We ran rev-vdW-DF2//r2SCAN+rVV10 on the reaction Si-H* + Zr(NMe2)4 → Si-Zr(NMe2)3* + HNMe2 (ligand exchange on a hydrogen-ended surface) on Si(111), with one H on each top Si atom (1.15 nm² cell) (remark: not checked against measurements; a lower path may exist) and found that its Ea (from the adsorbed state) is 0.51 eV, its TS energy relative to isolated reactants is -0.13 eV, its reverse activation energy relative to the adsorbed products is 0.43 eV and its overall barrier Eb (biggest climb from any state to a downstream state, up to and including desorption) is 0.51 eV.